Calculated properties

Task: estimate the r2SCAN ΔSCF on r2SCAN+rVV10 geometries result for a C atom (in C5H4; bonded to H and 2 C, and to Ir of the surface; C-C 1.42 to 1.48 Å, C-surface Ir 2.32 Å; one of 2 alike) of the adsorbed product of the step C5H5* → C5H4* + H* (earlier: Cp is adsorbed alone) on clean Ir(111) surface (coverage 0.98 per nm²) (remark: its lab check passed, but had no case like this; the product may have lower forms).
Answer: C 1s core-level binding energy relative to EF (calibrated against one experimental peak) 284.19 eV

Task: estimate the HSE result for the Be-vacancy pair (Be_B–V_N) in BN (F-43m) (charge +1, spin 1/2, about C3v symmetry, nucleus: B with 4 N at 1.55 to 1.57 Å, 2.57 Å from the atom with the most spin, mean of 3 alike, the higher in isotropic coupling's size of 2 such) (remark: in a test radical the isotropic part was over 25% off the all-electron value).
Answer: smallest-magnitude ¹¹B A-tensor principal component 2.55 MHz, middle ¹¹B hyperfine tensor eigenvalue (ordered by magnitude) 2.56 MHz, largest-magnitude principal value of the ¹¹B hyperfine tensor 4.75 MHz and part of the ¹¹B hyperfine constant a_iso due to core-electron spin polarization -0.18 MHz

Q: What does a mean-field microkinetic model on optB88-vdW//rev-vdW-DF2 (worse than guessing on published processes) give for thermal ALD of RuSi on Ru/Si-terminated CsCl-type RuSi(110) from RuCp2, then SiCl4, then H2 (doses: 10 Pa for 2 s then 100 Pa for 10 s then 100 Pa for 10 s, with 5 s purges) (remark: this model missed its lab check; growth from the precursor alone may be false; the model has no sink for the precursor's carbon, so any that stays limits growth; self-limited growth, off the film's composition, with solid SiC favoured)?
A: The net Ru growth per cycle at 300 °C is 0.96 atoms/nm² and the net Si growth per cycle at 300 °C is 1.4 atoms/nm².

Q: What does HSE give for the Ge-Sn pair (Ge_Si–Sn_Si) in alpha-quartz SiO2 (P3221) (net spin 0 μB at charge 0 and 1 μB at charge -1) (remark: the same atoms are lower as another defect; one vibration describes it poorly; such values missed their lab check)?
A: The HR factor, q = 0, starting at the q = -1 geometry is 83, the effective phonon energy ħΩ in charge state 0, along the 0/-1 configuration coordinate is 21 meV, the HR factor, q = -1, starting at the q = 0 geometry is 47, the effective phonon energy ħΩ in charge state -1, along the 0/-1 configuration coordinate is 26 meV and the 0 K emission peak width (FWHM) for capture of a VBM hole by the -1 charge state is 0.64 eV.

Task: estimate the GGA-PBEsol result for the band of the Hf-Cl stretch of Cl bonded to Hf (2 modes per cell) at the reacting site after the step O-H* + HfCl4 → O-HfCl3* + HCl on (001) facet of monoclinic ZrO2 hydroxylated to 7.5 bridging OH sites per nm² (1.1 nm² cell) (remark: the product may have lower forms).
Answer: mean bond distance of the stretching bonds 2.390 Å

Task: estimate the harmonic transition-state theory on r2SCAN+rVV10//rev-vdW-DF2 result for the adsorbed-state conversion of Hf(NH)Br4 into Hf(HBr)NBr3 on (100)-oriented HfN with hafnium/nitrogen surface termination (remark: the same calculation in rev-vdW-DF2 missed its lab check on barriers; no saddle was found on the path).
Answer: log₁₀ of the forward rate constant kf (s⁻¹) at 200 °C -10.8, log₁₀ of the forward rate constant kf (s⁻¹) at 300 °C -6.4 and log₁₀ of the forward rate constant kf (s⁻¹) at 400 °C -3.3

Task: estimate the r2SCAN + T-matrix and Boltzmann transport result for a vacancy on O's site in ZnInGaO4 (R3m) (ordered model, (1 Ga + 3 In)-coordinated O site, charge +2, no free-carrier scattering, 1e20 defects/cm³) (remark: this method missed its lab check on dopants that give free carriers; the defect's scattering is probably a little low; the real, disordered material conducts heat much less well; a lower structure may have been missed; this charge state may not be the stable one).
Answer: mean defect-induced phonon scattering rate at 0.5 THz 0.028 ns⁻¹ and mean defect-induced phonon scattering rate at 1 THz 0.48 ns⁻¹

Q: What does LAK on r2SCAN geometries give for hexagonal wurtzite-phase CdSe, space group P6₃mc (No. 186), with Al on 6.25% of the Cd sites (1.1×10^21 cm^-3) (periodic array of neutral dopants, at the undoped r2SCAN+rVV10 lattice, no spin-orbit coupling) (remark: not checked against measurements)?
A: The Fermi level position above the conduction band edge of the undoped host in the rigid-band approximation (RBA) at the same electron count is 1.420 eV and the Fermi-level DOS of the undoped crystal in the rigid-band approximation (RBA) at the same electron density n is 2.1e+21 per eV per cm³.